DFT results

Task: estimate the DFT (r2SCAN) result for rhombohedral Sc4Ti3WN8 (#166).
Answer: formation energy from the elements -1.86 eV per atom

Q: What does r2SCAN+rVV10 give for TlInTeO6 (P-421m)?
A: The formation energy from the elements is -1.30 eV per atom.

Task: estimate the r2SCAN+rVV10 result for GdAgHg7Cd3Te4Se8 (P1).
Answer: formation energy from the elements -0.44 eV per atom

Q: What does r2SCAN+rVV10 give for Y3Nb6C4Te3 (P4/mmm) (no spin)?
A: The formation energy from the elements is -0.81 eV per atom.